At the DFT-PBEsol level, VWIrCu (Pmmm) shows an intrinsic resistivity at 300 K of 16.2 μΩ cm.

At the DFT (r2SCAN) level, Ge6NbTa2 (C222) shows an intrinsic resistivity at 300 K of 49.8 μΩ cm.

According to DFT-PBEsol, Mo3N (R-3c) has an intrinsic resistivity at 300 K of 36.1 μΩ cm.

According to DFT (r2SCAN), ordered Si0.5Ge0.25Sn0.25 (Cm) has an intrinsic resistivity at 300 K of 16.4 μΩ cm.

According to DFT-PBEsol, beta1-Ni3Si (remark: doubtful) has an intrinsic resistivity at 300 K of 35.2 μΩ cm. Measurements on it find a resistivity of 93 μΩ cm (293 K).

At the DFT (r2SCAN) level, CuMoTi (P4/nmm) ((100)-plane biaxial strain: +1.5%, cell clamped out of plane) shows an intrinsic resistivity at 300 K of 14.2 μΩ cm.

According to DFT (r2SCAN), C54 Si2Ti ((100) in-plane biaxial strain of -0.8%) has an intrinsic resistivity at 300 K of 10.6 μΩ cm. In experiments on unstrained Si2Ti (C54, Fddd), the resistivity is 15 μΩ cm.

According to DFT-PBEsol, ordered MoGe0.5Si1.5 (P4/mmm) has an intrinsic resistivity at 300 K of 17.4 μΩ cm.

According to DFT-PBEsol, Sr2NaLaIr (P4/mmm) (on the lattice of Sr2CaLaIr) has an intrinsic resistivity at 300 K of 36.0 μΩ cm.

At the DFT (r2SCAN) level, BaLaO5Ti2 (P4/mmm) shows an intrinsic resistivity at 300 K of 52.4 μΩ cm.

According to DFT (r2SCAN), Ta2ZrV2N5 (P3m1) has an intrinsic resistivity at 300 K of 32.7 μΩ cm.

At the DFT-PBEsol level, Ir3W2Zn (P4/mmm) shows an intrinsic resistivity at 300 K of 9.3 μΩ cm.

According to DFT (r2SCAN), B3Pd (P-6m2) has an intrinsic resistivity at 300 K of 18.9 μΩ cm.

At the DFT (r2SCAN) level, CuScSn (P6_3mc) (remark: doubtful) shows an intrinsic resistivity at 300 K of 21.6 μΩ cm.

At the DFT (r2SCAN) level, AlSnV6 (Amm2) (remark: doubtful) shows an intrinsic resistivity at 300 K of 145.4 μΩ cm.

According to DFT-PBEsol, N6Nb3Ta2Ti (P3m1) has an intrinsic resistivity at 300 K of 38.0 μΩ cm.